Simulation summary

At the r2SCANh level, orthorhombic Ta2MnCu3K6Se4S8 (No. 70) shows a net magnetic moment of 0.0 μB/atom.